Computed values

BLYP+D3 gives Rb2K2OBr2 [I4/mmm] a bulk elastic modulus of 18 GPa.
hybrid DFT (HSE06) gives Sc2CuAl [P4/mmm] a bulk elastic modulus of 84 GPa.
DFT (PBEsol) gives Na2SiSO6 [R3] a bulk elastic modulus of 114 GPa.
PET-OMat-S+D3(BJ) (machine-learned potential) gives Li2HfCl6 [R-3] a bulk elastic modulus of 19 GPa.
PET-OMAD-S (machine-learned potential) predicts that RbBiTe2 [R-3m] has a bulk elastic modulus of 24 GPa.
DFT (PBEsol) gives Zn6HfO8 [Fm-3m] a bulk elastic modulus of 152 GPa.
PET-OMAD-S (machine-learned potential) predicts that In3Ga2As5 [Imm2] has a bulk elastic modulus of 56 GPa.
MACE-MPA-0 (machine-learned potential) gives CoAgCu3 [R3m] a bulk elastic modulus of 128 GPa.
PET-MAD-S 1.6+D3(BJ) (machine-learned potential) gives CsRbKSb [F-43m] a bulk elastic modulus of 15 GPa.
DFT (PBEsol) predicts that Ta2AuZn [P4/mmm] has a bulk elastic modulus of 194 GPa.
rev-vdW-DF2 gives Sn2Se3Te [P3m1] a bulk elastic modulus of 29 GPa.
DFT (PBEsol) predicts that Al4GeSb2Te [I-42m] has a bulk elastic modulus of 54 GPa.
DFT (PBEsol) gives AuAgCuZn [F-43m] a bulk elastic modulus of 144 GPa.
DFT (PBEsol) predicts that Pt2Fe5Pd [I4/mmm] has a bulk elastic modulus of 197 GPa.
PET-MAD-S 1.6 (machine-learned potential) predicts that Lu2TeS [R3m] has a bulk elastic modulus of 83 GPa.
DFT (PBEsol) gives SrLaGa2 [Amm2] a bulk elastic modulus of 40 GPa.
PET-OMat-S (machine-learned potential) predicts that Nb2PtAl3 [P63/mmc] has a bulk elastic modulus of 158 GPa.
hybrid DFT (HSE06) predicts that AgSbS [Pmn21] has a bulk elastic modulus of 53 GPa.
DFT (PBEsol) gives Ti4MoCu3 [P4/mmm] a bulk elastic modulus of 148 GPa.
DFT (PBEsol) gives Rb3OBr [Pm-3m] a bulk elastic modulus of 19 GPa.
MACE-MPA-0 (machine-learned potential) gives SrMgLa2 [Fm-3m] a bulk elastic modulus of 21 GPa.
DFT (PBEsol) gives Ag3As11 [Cm] a bulk elastic modulus of 46 GPa.
MACE-MPA-0 (machine-learned potential) predicts that SrCa2Ni3Si6 [C2/m] has a bulk elastic modulus of 89 GPa.
DFT (PBEsol) predicts that Si6Sn2CGe3 [Fmm2] has a bulk elastic modulus of 75 GPa.
DFT (LDA) gives K2Li3I5 [C2/m] a bulk elastic modulus of 19 GPa.
DFT (PBEsol) predicts that MgYScPd2 [I-4m2] has a bulk elastic modulus of 87 GPa.
DFT (PBEsol) predicts that Mg4SiGeO8 [F-43m] has a bulk elastic modulus of 176 GPa.
hybrid DFT (HSE06) predicts that PdPtAgGa [I4/mmm] has a bulk elastic modulus of 147 GPa.
DFT (PBEsol) gives B2Al2NAsP2 [C2] a bulk elastic modulus of 138 GPa.
MACE-MPA-0+D3(BJ) (machine-learned potential) predicts that Hg2GeTe4 [I-4] has a bulk elastic modulus of 28 GPa.
DFT (PBEsol) predicts that Rb4PbP2 [R-3m] has a bulk elastic modulus of 13 GPa.
N12 gives Sr2Au [Fm-3m] a bulk elastic modulus of 23 GPa.